Computed values

Task: estimate the PBE0-D3(BJ)//ωB97X-D3(BJ) result for the gas-phase dissociative ionization e⁻ + NHiPr → NiPr⁺ (rearranged) + H + 2 e⁻ (parent molecule: isopropylaminyl radical) (remark: not checked against measurements).
Answer: Eth (thermochemical, 0 K) 9.90 eV

Task: estimate the B2GP-PLYP-D3(BJ)//ωB97X-D3(BJ) result for the gas-phase dissociative ionization e⁻ + Y(EtCp) → Y + EtCp⁺ + 2 e⁻ (remark: not checked against measurements; a ground state's spin is unsure; an atom's spin-orbit lowering may be too small).
Answer: Eth (thermochemical, 0 K) 11.99 eV